V_O with 2 added H near the a-HfO2/a-In2O3 interface, 5.4 Å into the a-HfO2 from interface 1 by HISS (remark: one site in one model; one charge is only metastable; the same calculation in HSE06 missed its lab check) → thermodynamic charge-state transition energy (+2/+1) measured from the valence band top of amorphous In2O3 5.38 eV, thermodynamic charge-state transition energy (+2/0) measured from the valence band top of amorphous In2O3 3.63 eV